Simulation summary

1. trigonal HfZrSnO6 (P3m1): r²SCAN+rVV10 calculated band gap 3.2 eV
2. rhombohedral Hf2NbMn3 (R-3m): r2SCAN meta-GGA calculated band gap 0.0 eV
3. trigonal Ga2B4As3Sb3 (P3m1): PBEsol+D3 calculated band gap 0.3 eV
4. Hf2CoAl4 (Cm), on the lattice of Ti2CoAl4: HSE06 hybrid DFT calculated band gap 0.0 eV
5. triclinic RuCo3NiAg3 (P1), P1 atomic arrangement with 43% mixed pairs: r2SCAN meta-GGA (remark: doubtful: it relaxed to a cell whose proportions differ from the given one's by over 8%) calculated band gap 0.0 eV
6. KNaSrCaI6 (R3): HSE06 hybrid DFT calculated band gap 5.0 eV
7. MnIn2SnO6 (R3), +3% biaxial strain in the (10-10) plane, other dimensions held: HSE06 hybrid DFT calculated band gap 1.4 eV
8. triclinic C8H7BrO2 (P-1), at 6 gigapascals: rVV10 calculated band gap 1.8 eV